{"formula": "ordered Al0.5In0.5F2", "sg": "C2/c", "xc": "HSE06", "remark": "doubtful", "computed band gap [eV]": 3.39}
{"formula": "In3Zr4Hf2Mg3", "sg": "P-1", "xc": "PET-OMAD-S (machine-learned potential)", "volume [Å³/atom]": 20.9}
{"formula": "Ga2Ag2La", "sg": "I4/mmm", "xc": "revTPSS", "density of states within about 0.2 eV of the Fermi level [states/eV per atom]": 0.548}
{"formula": "AlMo", "sg": "Cmcm", "xc": "HSE06", "computed band gap [eV]": 0.00}
{"formula": "CuMgKS2", "sg": "P2/c", "case": "at 3 GPa", "xc": "HSE06", "computed band gap [eV]": 3.30}
{"formula": "antifluorite disodium telluride", "xc": "PBEsol", "computed band gap [eV]": 2.01}
{"formula": "IrCuK2H6", "sg": "P-3m1", "xc": "r2SCAN", "remark": "doubtful", "hole mass (harmonic mean over directions) [m_e]": 2.051}
{"formula": "MoHfS3Te", "sg": "P3m1", "case": "at 4 GPa", "xc": "SCAN+rVV10", "volume [Å³/atom]": 19.5}
{"formula": "magnesium gallium oxide", "sg": "Cmcm", "xc": "HSE06", "remark": "doubtful: it includes the strain energy of another functional's geometry", "formation energy [eV/atom]": -2.12}
{"formula": "Ca2GeTe3", "sg": "P-3m1", "xc": "PBEsol", "electron effective mass [m_e]": 0.21}
{"formula": "V2FePd5", "sg": "I4/mmm", "xc": "PBEsol", "density [g/cm³]": 10.37, "mean distance to the nearest neighbour [Å]": 2.655, "lattice constant a [Å]": 3.800, "lattice constant c [Å]": 15.30, "mean distance from the V site to its 12 nearest neighbours [Å]": 2.663}
{"formula": "CdNb2Cl6", "sg": "C2/m", "xc": "r2SCAN+D3(BJ)", "volume [Å³/atom]": 21.6}
{"formula": "Al3NiCoIrZr3", "sg": "P-6", "xc": "r2SCAN", "lattice constant a [Å]": 6.994, "lattice constant c [Å]": 3.447, "density [g/cm³]": 7.558, "mean distance to the nearest neighbour [Å]": 2.573}
{"formula": "Ba2Ge", "sg": "Fm-3m", "xc": "PET-OMAD-S (machine-learned potential)", "Poisson's ratio (Hill average)": 0.244, "longitudinal speed of sound in a polycrystal [km/s]": 2.930, "transverse speed of sound in a polycrystal [km/s]": 1.705, "elastic Debye temperature [K]": 162.9}
{"formula": "CuLiAuPSe4", "sg": "I-4", "xc": "HSE06", "computed band gap [eV]": 1.38}
{"formula": "Ti5Rh4Ag", "sg": "P4/mmm", "xc": "r2SCAN", "formation energy [eV/atom]": -0.61}
{"formula": "SnPdS2", "sg": "R-3m", "xc": "PET-OMAD-S (machine-learned potential)", "remark": "without LO-TO splitting", "highest zone-center phonon [cm-1]": 260}
{"formula": "NaF3", "sg": "R-3m", "xc": "TASK", "remark": "doubtful", "hole mass (harmonic mean over directions) [m_e]": 7.729}
{"formula": "CdNi2Pt3", "sg": "P4/mmm", "xc": "PBEsol+SOC", "density of states within about 0.2 eV of the Fermi level [states/eV per atom]": 1.187, "largest spin moment on one atom [μB]": 0.602, "largest orbital moment on one atom, in size [μB]": 0.076}
{"formula": "BaSr3Al8", "sg": "P3m1", "case": "on the lattice of BaCa3Al8", "xc": "SCAN", "density of states within about 0.4 eV of the Fermi level [states/eV per atom]": 0.450}
{"formula": "Cd2CaCs2Se4", "sg": "C2/m", "xc": "HSE06", "computed smallest direct gap [eV]": 2.506}
{"formula": "ZrHfN", "sg": "Pmn21", "xc": "MACE-MPA-0 (machine-learned potential)", "volume [Å³/atom]": 15.8}
{"formula": "NaPt2Se3", "sg": "R-3m", "xc": "HSE06", "computed smallest direct gap [eV]": 1.465}
{"formula": "Li2CdGeS2Se2", "sg": "C2", "xc": "PBEsol", "computed smallest direct gap [eV]": 1.743}
{"formula": "Sc2MgGeO6", "sg": "R3", "xc": "r2SCAN", "remark": "without LO-TO splitting", "highest zone-center phonon [cm-1]": 671}
{"formula": "Ga2HfIn3Pd6", "sg": "Cmmm", "xc": "PBEsol", "density of states within about 0.4 eV of the Fermi level [states/eV per atom]": 0.342, "shear modulus (Hill average) [GPa]": 34.44, "Young's modulus (Hill average) [GPa]": 95.81, "highest zone-centre vibration of the computed cell [cm⁻¹]": 195.3, "energy of mixing from Pd2InHf and Pd2InGa in the P4/mmm structure [meV/atom]": -19.73, "Poisson's ratio (Hill average)": 0.391}
{"formula": "Si2MoVN4", "sg": "P3m1", "xc": "MACE-MPA-0 (machine-learned potential)", "remark": "without LO-TO splitting", "highest zone-center phonon [cm-1]": 722}
{"formula": "ordered Cd0.5Hg0.5S0.75Se0.25", "sg": "Pmm2", "xc": "SCAN", "computed band gap [eV]": 0.31}
{"formula": "YRa2SbO6", "sg": "Fm-3m", "xc": "BEEF-vdW", "elastic Debye temperature [K]": 413.3}
{"formula": "PtRhW", "sg": "Imm2", "xc": "r2SCAN", "formation energy [eV/atom]": -0.31}
{"formula": "wurtzite cadmium(II) telluride", "case": "+1% biaxial strain in the (11-20) plane", "xc": "SevenNet-l3i5 (machine-learned potential)", "lowest optical phonon at the zone centre (negative if imaginary) [cm⁻¹]": 27.68}
{"formula": "Sc4PAsBi2", "sg": "P2/m", "xc": "PET-OMat-S (machine-learned potential)", "volume [Å³/atom]": 23.2}